DFT results

[Stillinger-Weber (force field)] CdZn5STe5 (space group P3m1, trigonal): arithmetic mean of the Voigt and Reuss shear moduli = 22.43 GPa, isotropic Young's modulus in the Voigt–Reuss–Hill (VRH) scheme = 59.52 GPa, elastic tensor component C11 = 87.23 GPa, elastic tensor component C12 = 44.22 GPa, elastic tensor component C13 = 39.71 GPa, elastic tensor component C33 = 93.86 GPa
[PET-MAD-S 1.6 (machine-learned potential)] PbGeC2 (space group P3m1), on the lattice of PbSiC2: arithmetic mean of the Voigt and Reuss shear moduli = 91.63 GPa, isotropic Young's modulus in the Voigt–Reuss–Hill (VRH) scheme = 234.4 GPa, elastic tensor component C11 = 304.2 GPa, elastic tensor component C12 = 115.1 GPa, elastic tensor component C13 = 92.70 GPa, elastic tensor component C33 = 384.9 GPa
[PET-MAD-S 1.6 (machine-learned potential)] ScAlN2 (space group P-4m2): arithmetic mean of the Voigt and Reuss shear moduli = 68.39 GPa, isotropic Young's modulus in the Voigt–Reuss–Hill (VRH) scheme = 180.5 GPa, elastic tensor component C11 = 297.4 GPa, elastic tensor component C12 = 60.37 GPa, elastic tensor component C13 = 139.9 GPa, elastic tensor component C33 = 227.9 GPa
[GGA-PBEsol] Cu2InGaO4 (space group P2/m, monoclinic): arithmetic mean of the Voigt and Reuss shear moduli = 47.18 GPa, isotropic Young's modulus in the Voigt–Reuss–Hill (VRH) scheme = 128.0 GPa
[MACE-MPA-0 (machine-learned potential)] Ti3AuC (space group Pm-3m, cubic): arithmetic mean of the Voigt and Reuss shear moduli = 73.23 GPa, isotropic Young's modulus in the Voigt–Reuss–Hill (VRH) scheme = 193.0 GPa, elastic tensor component C11 = 296.7 GPa, elastic tensor component C12 = 116.5 GPa, elastic tensor component C44 = 63.74 GPa, Poisson's ratio (Voigt–Reuss–Hill average) = 0.318
[LDA] Sr2ZrPbO6 (space group P4/mmm, tetragonal): arithmetic mean of the Voigt and Reuss shear moduli = 79.80 GPa, isotropic Young's modulus in the Voigt–Reuss–Hill (VRH) scheme = 205.0 GPa, elastic tensor component C11 = 261.8 GPa, elastic tensor component C12 = 136.8 GPa, elastic tensor component C13 = 78.52 GPa
[PET-OMat-S (machine-learned potential)] Ta2TiVO8 (space group Imm2, orthorhombic): arithmetic mean of the Voigt and Reuss shear moduli = 85.20 GPa, isotropic Young's modulus in the Voigt–Reuss–Hill (VRH) scheme = 223.0 GPa
[PET-OMat-S (machine-learned potential)] TiSiC2 (space group P63mc, hexagonal): arithmetic mean of the Voigt and Reuss shear moduli = 79.76 GPa, isotropic Young's modulus in the Voigt–Reuss–Hill (VRH) scheme = 208.4 GPa, elastic tensor component C11 = 328.0 GPa, elastic tensor component C12 = 107.0 GPa, elastic tensor component C13 = 121.6 GPa, elastic tensor component C33 = 264.2 GPa
[GGA-PBEsol] NaSnP (space group P63mc): arithmetic mean of the Voigt and Reuss shear moduli = 20.43 GPa, isotropic Young's modulus in the Voigt–Reuss–Hill (VRH) scheme = 50.93 GPa, elastic tensor component C11 = 83.09 GPa, elastic tensor component C12 = 20.53 GPa, elastic tensor component C13 = 16.08 GPa
[GGA-PBE] BaSrHf2O6 (space group P4/mmm, tetragonal): arithmetic mean of the Voigt and Reuss shear moduli = 98.54 GPa, isotropic Young's modulus in the Voigt–Reuss–Hill (VRH) scheme = 245.3 GPa, elastic tensor component C11 = 328.4 GPa, elastic tensor component C12 = 77.24 GPa, elastic tensor component C13 = 75.33 GPa
[GFN1-xTB (tight binding)] hexagonal-diamond germanium: arithmetic mean of the Voigt and Reuss shear moduli = 32.14 GPa, isotropic Young's modulus in the Voigt–Reuss–Hill (VRH) scheme = 83.62 GPa, elastic tensor component C11 = 117.1 GPa, elastic tensor component C12 = 53.46 GPa, elastic tensor component C13 = 39.81 GPa, elastic tensor component C33 = 129.3 GPa; vs experiment: Ge (Fd-3m): shear modulus = 53.82 GPa (298 K, quasi-isotropic), Young's modulus = 131.7 GPa (298 K)
[MACE-MPA-0 (machine-learned potential)] Ru2Co2PtSi10 (space group R3m, rhombohedral): arithmetic mean of the Voigt and Reuss shear moduli = 19.26 GPa, isotropic Young's modulus in the Voigt–Reuss–Hill (VRH) scheme = 55.58 GPa, elastic tensor component C11 = 189.9 GPa, elastic tensor component C12 = 134.1 GPa, elastic tensor component C13 = 148.6 GPa, elastic tensor component C33 = 227.0 GPa
[MACE-MPA-0 (machine-learned potential)] In5As3Sb2 (space group I-4m2, tetragonal): arithmetic mean of the Voigt and Reuss shear moduli = 18.51 GPa, isotropic Young's modulus in the Voigt–Reuss–Hill (VRH) scheme = 49.02 GPa, elastic tensor component C11 = 78.15 GPa, elastic tensor component C12 = 22.86 GPa, elastic tensor component C13 = 39.29 GPa, elastic tensor component C33 = 58.57 GPa
[MACE-MPA-0 (machine-learned potential)] ScAl2GaO6 (space group R3, rhombohedral): arithmetic mean of the Voigt and Reuss shear moduli = 97.98 GPa, isotropic Young's modulus in the Voigt–Reuss–Hill (VRH) scheme = 252.3 GPa, elastic tensor component C11 = 367.0 GPa, elastic tensor component C12 = 158.5 GPa, elastic tensor component C13 = 110.1 GPa, elastic tensor component C33 = 306.3 GPa
[PET-OMAD-S (machine-learned potential)] SnGe11 (space group P3m1, trigonal): arithmetic mean of the Voigt and Reuss shear moduli = 34.54 GPa, isotropic Young's modulus in the Voigt–Reuss–Hill (VRH) scheme = 86.45 GPa, elastic tensor component C11 = 105.3 GPa, elastic tensor component C12 = 35.95 GPa, elastic tensor component C13 = 29.14 GPa, elastic tensor component C33 = 122.8 GPa
[GGA-PBEsol] scheelite-type lead(II) tungstate (space group I41/a, tetragonal): arithmetic mean of the Voigt and Reuss shear moduli = 25.51 GPa, isotropic Young's modulus in the Voigt–Reuss–Hill (VRH) scheme = 68.70 GPa, elastic tensor component C11 = 114.2 GPa, elastic tensor component C12 = 71.45 GPa, elastic tensor component C13 = 53.23 GPa
[SevenNet-0 (machine-learned potential)] SnGe2Si2 (space group Cm, monoclinic): arithmetic mean of the Voigt and Reuss shear moduli = 20.30 GPa, isotropic Young's modulus in the Voigt–Reuss–Hill (VRH) scheme = 54.41 GPa, Poisson's ratio (Voigt–Reuss–Hill average) = 0.340, hardness (Vickers, empirical estimate) = 3.066 GPa, isotropic aggregate V_P = 4.378 km/s, transverse acoustic velocity v_T in polycrystalline form = 2.156 km/s
[MACE-MPA-0+D3(BJ) (machine-learned potential)] Y2Sc3N5 (space group C2/m, monoclinic): arithmetic mean of the Voigt and Reuss shear moduli = 148.7 GPa, isotropic Young's modulus in the Voigt–Reuss–Hill (VRH) scheme = 353.7 GPa
[SevenNet-0 (machine-learned potential)] CrMnO4 (space group Cmmm): arithmetic mean of the Voigt and Reuss shear moduli = 52.72 GPa, isotropic Young's modulus in the Voigt–Reuss–Hill (VRH) scheme = 143.2 GPa
[PET-OMAD-S (machine-learned potential)] Hg2SSe (space group P3m1): arithmetic mean of the Voigt and Reuss shear moduli = 13.46 GPa, isotropic Young's modulus in the Voigt–Reuss–Hill (VRH) scheme = 37.26 GPa, elastic tensor component C11 = 71.41 GPa, elastic tensor component C12 = 47.19 GPa, elastic tensor component C13 = 39.49 GPa, elastic tensor component C33 = 86.04 GPa
[rVV10] boron nitride (space group P-6m2, hexagonal): arithmetic mean of the Voigt and Reuss shear moduli = 92.96 GPa, isotropic Young's modulus in the Voigt–Reuss–Hill (VRH) scheme = 227.2 GPa, elastic tensor component C11 = 865.0 GPa, elastic tensor component C12 = 190.7 GPa, elastic tensor component C13 = -0.97 GPa; vs experiment: BN (cubic, F-43m): shear modulus = 409 GPa (isotropic average); BN (hexagonal, P63/mmc): Young's modulus = 85.91 GPa (ceramic, 296 K, hot-pressed, anisotropic, parallel direction)
[PET-OMat-S (machine-learned potential)] GeHf2N4 (space group Pm): arithmetic mean of the Voigt and Reuss shear moduli = 37.46 GPa, isotropic Young's modulus in the Voigt–Reuss–Hill (VRH) scheme = 101.8 GPa, Poisson's ratio (Voigt–Reuss–Hill average) = 0.359, isotropic aggregate V_P = 4.772 km/s, transverse acoustic velocity v_T in polycrystalline form = 2.236 km/s, Debye temperature from elastic constants = 301.4 K
[SevenNet-0 (machine-learned potential)] ZrGeO4 (space group P4/nbm): arithmetic mean of the Voigt and Reuss shear moduli = 70.33 GPa, isotropic Young's modulus in the Voigt–Reuss–Hill (VRH) scheme = 191.0 GPa, Poisson's ratio (Voigt–Reuss–Hill average) = 0.357, isotropic aggregate V_P = 7.348 km/s, transverse acoustic velocity v_T in polycrystalline form = 3.460 km/s, Debye temperature from elastic constants = 525.6 K
[PET-MAD-S 1.6 (machine-learned potential)] W2MoPd3Si3 (space group I4mm, tetragonal) (remark: doubtful: it relaxed to a cell whose proportions differ from the given one's by over 8%): arithmetic mean of the Voigt and Reuss shear moduli = 72.58 GPa, isotropic Young's modulus in the Voigt–Reuss–Hill (VRH) scheme = 195.7 GPa, elastic tensor component C11 = 261.6 GPa, elastic tensor component C12 = 199.6 GPa, elastic tensor component C13 = 187.2 GPa, elastic tensor component C33 = 258.8 GPa
[SevenNet-l3i5 (machine-learned potential)] Li2AgAl3O6 (space group C2/m, monoclinic): arithmetic mean of the Voigt and Reuss shear moduli = 34.52 GPa, isotropic Young's modulus in the Voigt–Reuss–Hill (VRH) scheme = 95.37 GPa, Poisson's ratio (Voigt–Reuss–Hill average) = 0.381, isotropic aggregate V_P = 6.433 km/s, transverse acoustic velocity v_T in polycrystalline form = 2.817 km/s, Debye temperature from elastic constants = 447.1 K
[PET-OMat-S (machine-learned potential)] NiRu (space group P4/mmm, tetragonal): arithmetic mean of the Voigt and Reuss shear moduli = 108.0 GPa, isotropic Young's modulus in the Voigt–Reuss–Hill (VRH) scheme = 282.4 GPa, elastic tensor component C11 = 356.2 GPa, elastic tensor component C12 = 186.3 GPa, elastic tensor component C13 = 199.8 GPa, elastic tensor component C33 = 317.7 GPa
[SevenNet-0+D3(BJ) (machine-learned potential)] SrCaHf2O6 (space group P4/mmm, tetragonal): arithmetic mean of the Voigt and Reuss shear moduli = 88.82 GPa, isotropic Young's modulus in the Voigt–Reuss–Hill (VRH) scheme = 226.9 GPa, elastic tensor component C11 = 352.9 GPa, elastic tensor component C12 = 81.04 GPa, elastic tensor component C13 = 77.60 GPa, elastic tensor component C33 = 348.3 GPa
[SevenNet-l3i5 (machine-learned potential)] Sr3Si2Sb4 (space group C2/c, monoclinic): arithmetic mean of the Voigt and Reuss shear moduli = 13.99 GPa, isotropic Young's modulus in the Voigt–Reuss–Hill (VRH) scheme = 36.37 GPa, Poisson's ratio (Voigt–Reuss–Hill average) = 0.300, isotropic aggregate V_P = 3.283 km/s, transverse acoustic velocity v_T in polycrystalline form = 1.754 km/s, Debye temperature from elastic constants = 182.4 K
[GGA-PBE] indium(III) nitride (space group F-43m, cubic): arithmetic mean of the Voigt and Reuss shear moduli = 52.70 GPa, isotropic Young's modulus in the Voigt–Reuss–Hill (VRH) scheme = 138.5 GPa, energy difference ΔE with respect to the wurtzite phase = 9.69 meV atom⁻¹, Poisson's ratio (Voigt–Reuss–Hill average) = 0.314, hardness (Vickers, empirical estimate) = 7.958 GPa, isotropic aggregate V_P = 5.387 km/s; vs experiment: InN (wurtzite, P63mc): Knoop hardness = 1140 kgf/mm²
[SevenNet-l3i5 (machine-learned potential)] Pt2Ni2Ga3Al3 (space group Pm, monoclinic): arithmetic mean of the Voigt and Reuss shear moduli = 37.57 GPa, isotropic Young's modulus in the Voigt–Reuss–Hill (VRH) scheme = 103.0 GPa
[PET-OMAD-S (machine-learned potential)] Mo6SbTe8 (space group R-3): arithmetic mean of the Voigt and Reuss shear moduli = 19.57 GPa, isotropic Young's modulus in the Voigt–Reuss–Hill (VRH) scheme = 52.41 GPa, elastic tensor component C11 = 69.55 GPa, elastic tensor component C12 = 38.26 GPa, elastic tensor component C13 = 34.34 GPa, elastic tensor component C33 = 163.3 GPa
[MACE-MPA-0 (machine-learned potential)] Ba3PbTa2O9 (space group P-3m1, trigonal): arithmetic mean of the Voigt and Reuss shear moduli = 47.87 GPa, isotropic Young's modulus in the Voigt–Reuss–Hill (VRH) scheme = 125.5 GPa, elastic tensor component C11 = 184.9 GPa, elastic tensor component C12 = 71.41 GPa, elastic tensor component C13 = 79.62 GPa, elastic tensor component C33 = 161.3 GPa